monoclinic cobalt monosilicide [C2/m] by r2SCAN => field gradient Vzz (Co) 1.15 ×10²¹ V/m², field gradient's asymmetry (Co) 0.70, quadrupole coupling size (Co) 11.7 MHz, highest NQR line (Co) 2.38 MHz, field gradient Vzz (Si) -2.71 ×10²¹ V/m², field gradient's asymmetry (Si) 0.17
monoclinic ZnAuAg [Cm] by r2SCAN => colour CIELAB (L*) 90, colour CIELAB (a*) 4, colour CIELAB (b*) 9, colour CIELAB (C*) 10
trigonal Mn2CdRb3Cl9 [P-3m1] by r2SCAN+U+rVV10 => mean electron effective mass 0.38 electron masses
tetragonal Hf2ScGe2 [P4/mbm] by r2SCAN => nearest neighbours (Ge–Ge) 2.69 Å, nearest neighbours (Hf–Ge) 2.76 Å, nearest neighbours (Sc–Ge) 2.78 Å
triclinic FeVO4 [P-1] by r2SCAN+U => net magnetic moment 0.00 μB per atom
monoclinic W2Fe2Ca3O12 [Pm] by r2SCAN+U => density 5.79 g/cm³
monoclinic In2ZnTe2S2 [C2] by r2SCAN+rVV10 => field gradient Vzz (Zn) -1.69 ×10²¹ V/m², field gradient's asymmetry (Zn) 0.48, quadrupole coupling size (Zn) 5.00 MHz, highest NQR line (Zn) 1.44 MHz, field gradient Vzz (Te) -27.7 ×10²¹ V/m², field gradient's asymmetry (Te) 0.46
Sr2YCu2GaO7 [Ima2] by r2SCAN shifted to the HSE06 gap => onset of direct absorption at 1 per μm 3.49 eV, theoretical onset above band gap 0.71 eV, onset of direct absorption at 10 per μm 3.55 eV, direct absorption at 589 nm 0.00 per μm, efficiency of an ideal solar cell 0.5 μm thick by direct absorption 1.0 %
Sc2MgRh4Ga [R-3m] by r2SCAN => unscreened plasma energy of free electrons 4.35 eV, lowest plasmon 12.94 eV, plasmonic quality −ε1/ε2 at 633 nm 0.32, sunlight absorbed by an opaque piece 42 %, daylight through a 10 nm film 34 %, width of hyperbolic range 0.00 eV
monoclinic Li2GeAs2 [P2_1/c] by r2SCAN => field gradient Vzz (Ge) -5.98 ×10²¹ V/m², field gradient's asymmetry (Ge) 0.37, quadrupole coupling size (Ge) 28.3 MHz, highest NQR line (Ge) 4.67 MHz
orthorhombic VBa2S3F2 [Pnma] by r2SCAN => bulk modulus 45 GPa
triclinic C10H26Co3N4O20P4 [P-1] by r2SCAN+U+rVV10 => energy above hull 175 meV/atom, density 2.36 g/cm³
trigonal AlFe8Zr3 [P3m1] by r2SCAN => formation energy -0.18 eV per atom
trigonal CrTl2F6 [P-3m1] by HSE06 => sizes of the largest moments within atomic spheres (Cr) 1.66 μB
cubic PdRb2F6 [Fm-3m] by r2SCAN => bulk modulus 20 GPa
triclinic C20H14Br2O2 [P-1] by r2SCAN+rVV10 => hole mass (at 10° from [111]) 6.7 m_e, hole mass (at 2° from [1−11]) 9.9 m_e
monoclinic FeBa2Cl6 [P2_1/c] by r2SCAN+U+rVV10 => volume 27.2 Å³ per atom
monoclinic AgCeNaS3 [P2_1/m] by r2SCAN shifted to the HSE06 gap => theoretical onset above band gap 0.12 eV, onset of direct absorption at 10 per μm 2.00 eV, direct absorption at 589 nm 17 per μm, efficiency of an ideal solar cell 0.5 μm thick by direct absorption 24.7 %
BaPdAgSb2 [I-4m2] by r2SCAN+rVV10 => absorption of a small sphere in water (400 to 700 nm) 19 μm²/μm³, absorption of a small sphere in water (700 to 1350 nm) 8.4 μm²/μm³
cubic Sn13Ru4La3 [Pm-3n] by r2SCAN => nearest neighbours (Ru–Sn) 2.67 Å, nearest neighbours (Sn–Sn) 3.04 Å, nearest neighbours (La–Sn) 3.43 Å
monoclinic Ba2PH [P2_1/c] by HSE06 => theoretical band gap 1.79 eV
orthorhombic ZrPd2Te4 [Cmcm] by r2SCAN => interband ε2 (3 eV) 12, interband ε2 (5 eV) 5.6
trigonal PbFr2F6 [P-3m1] by r2SCAN => mean electron effective mass 0.94 electron masses
LaAgSe2 [P21/c] by r2SCAN+rVV10 => electron mass (at 11° from [101]) 0.25 m_e, electron mass (along b) 0.35 m_e, electron mass (at 14° from [10−1]) 0.86 m_e
Fr2NaPuAt6 [Fm-3m] by r2SCAN+rVV10 => density 6.59 g/cm³, formation energy with spin-orbit coupling -1.207 eV/atom
tetragonal Ru2HoGe2 [I4/mmm] by r2SCAN (remark: metallic, and in good metals electrons carry most of the heat) => bulk over shear modulus 2.31, longitudinal sound speed 4.94 km/s, transverse sound speed 2.59 km/s, mean sound speed 2.90 km/s, Debye temperature 332 K, minimum lattice thermal conductivity 0.84 W/(m K)
orthorhombic calcium metavanadate [Pmn2_1] by r2SCAN => density 3.26 g/cm³
tetragonal In8ZnLa2 [P4/mmm] by r2SCAN => electrons per atom (filled shells, In 5s) 1.2, band centre from the Fermi level (filled shells, In 5s) -5.23 eV, electrons per atom (filled shells, In 5p) 1.9, band centre from the Fermi level (filled shells, In 5p) -2.84 eV
Y2MnRh3 [R-3m] by r2SCAN => mean Bader charge (Y) 1.60 e, mean Bader charge (Mn) 0.38 e, mean Bader charge (Rh) -1.19 e
rhombohedral Pd3Te8 [R-3] by r2SCAN+rVV10 => theoretical band gap 0.00 eV
tetragonal In4Zn3AuBa2 [P-4m2] by r2SCAN => nearest neighbours (Zn–In) 2.74 Å, nearest neighbours (Au–In) 2.77 Å, nearest neighbours (Ba–In) 3.63 Å
cubic GaZnRh2 [Fm-3m] by r2SCAN => formation energy -0.68 eV per atom